Calculated properties

Calculations on the (10-10) CuSe surface (P6_3/mmc) (6.7 Å slab) with DFT-PBE yield a density of states within about 0.2 eV of the Fermi energy of 0.643 states/eV per atom. With PBE+D3(BJ), we obtain for a two-dimensional crystal of CuSnO2 (P4mm) (thickness of 3 layers) (remark: doubtful: the k-mesh, or the interpolation on it, may be too coarse) a workfunction of 5.0 eV. Calculations on the (010) Ge5STe4 surface (Cm) (8.3 Å slab) with DFT-PBE yield a γ_surf of 0.2 J m-2. With DFT-PBEsol, we obtain for the (11-20) Zn2STe surface (P3m1) (4.0 Å slab) a valence band maximum below the vacuum level of 5.9 eV. With DFT-PBEsol, we obtain for Ba2SnTiO6 (P4/mmm) a unit cell dimension a of 4.068 Å, a c-axis length of 8.097 Å, a crystal density of 6.659 g/cc, an average nearest-neighbor distance of 2.166 Å and an average nearest-neighbor distance around Ti (CN = 6) of 2.005 Å. Calculations on a (100) film of CaPd2As2 (about 9 Å thick (on the ordered crystal's own axes), with Sb for the outermost As) with DFT (r2SCAN) yield a density of states within about 0.2 eV of the Fermi energy of 0.477 states/eV per atom. Calculations on orthorhombic WTe2 with r2SCAN+D3(BJ) yield an atomic volume of 26 A^3/atom. Calculations on a neutral oxygen interstitial (O_{i}) in LaAgHf2O6 (Pmn2_1) (40-atom supercell) with DFT-PBE yield a maximum host-atom displacement of 0.780 Å. Calculations on Y2TaNbO8 (P1) with r2SCAN+D3(BJ)-ATM yield a hole effective mass mh* harmonically averaged over directions of 1.797 mₑ, a max. Γ phonon freq. (computed cell) of 785.0 1/cm and an excess enthalpy over a mechanical mixture of P21 YNbO4 and P21 YTaO4 of 0.574 meV atom⁻¹. With DFT-PBE, we obtain for a neutral O vacancy (next to 3 Al and 1 Cu) in AlCu2InO4 (P-3m1) (32-atom cell, from the pure elements) an E_f of 5.0 eV. Calculations on a neutral selenium monovacancy (VSe) (site 2 of 5) in Ga8Te2Se5S (Pm) (32-atom supercell) with PBE+D3(BJ) yield a mean radial shift ⟨Δr⟩ of the defect's first neighbours (negative if inward) of -0.111 Å and a maximum host-atom displacement of 0.450 Å. With DFT-PBE, we obtain for In4Ga2As3Sb3 (Cm) an average nearest-neighbor distance around Ga (CN = 4) of 2.621 Å. Calculations on the (10-10) Pb2CGe surface (P6_3mc) (10.7 Å slab) with DFT-PBE yield an average nearest-neighbor distance of 2.435 Å, a film thickness (nucleus to nucleus) of 9.325 Å and a minimum interatomic distance of 2.195 Å. When CdS (hexagonal (greenockite)) is measured, the band gap is 2.42 eV (direct). Calculations on CdS (P6_3mc) with DFT-PBEsol yield a calculated E_gap of 1.0 eV. With DFT (LDA), we obtain for the (11-20) ZnSiSb2 surface (P3m1) (4.3 Å slab) a calculated minimum direct band gap of 0.937 eV. Calculations on the (11-20) surface of InAlO3 (R3m) (8.1 Å film) with DFT-PBEsol yield a valence band maximum below the vacuum level of 6.6 eV. Calculations on the (101) CuAl2-type FeSn2 surface (8.1 Å slab) with DFT (r2SCAN) (remark: not the ground state) yield a magnetic moment per atom of 0.8 μB per atom. With DFT-PBEsol, we obtain for the (110) RhPt surface (P4/mmm) (7.7 Å slab) a γ_surf of 2.5 J m-2. With PBE+D3(BJ), we obtain for a two-dimensional crystal of vulcanite (CuTe) (Pmmn) (thickness of 3 layers) a workfunction of 4.4 eV. Calculations on neutral antisite aluminum on the phosphorus sublattice (AlP) (next to 4 Ga) in Ga3AlP4 (Pmm2) (32-atom supercell) with DFT-PBEsol (remark: doubtful: the moment doesn't fit the electron count, so bands are partly filled on this k-mesh) yield a total magnetization of the cell of 0.888 μ_B and a maximum spin magnetic moment on a single atom of 0.067 μ_B. With DFT (LDA), we obtain for the (110) rock-salt ZrN surface (6.4 Å slab) a density of states within about 0.2 eV of the Fermi energy of 0.454 states/eV per atom. Measurements on WO3 (P21/c) find a smallest direct gap of 3.5 eV (direct optical gap, photoelectrochemical). With PBE0@PBE, we obtain for hexagonal WO3 (P6/mmm) a calculated minimum direct band gap of 3.570 eV. With DFT-PBE, we obtain for antimony on the zinc site (SbZn) in ZnSiAs2 (R3m) (1 out of 7) a unit cell dimension a of 4.025 Å, a c-axis length of 20.04 Å, a ⟨dNN⟩ (dopant site, 4-fold coordination) of 2.710 Å and a relative change in mean atomic volume of 3.919 %. Experimentally, GaSe (phase not stated) has an electron affinity of 3.35 eV. Calculations on a two-dimensional crystal of 2H beta-GaSe (1-layer slab) with HSE06@PBE yield an E_vac − E_CBM of 3.5 eV.